formula & space group & system & method & result \\
\hline
Li$_{3}$ZrV$_{2}$S$_{6}$ & C2/m, monoclinic & - & r2SCAN & magnetic moment 0.00 μB/atom \\
Fe$_{4}$RhIr$_{3}$ & Pmmm, orthorhombic & Mössbauer hyperfine parameters of 193Ir & r2SCAN & mean isomer shift δ with respect to metallic iridium 0.17 mm/s \\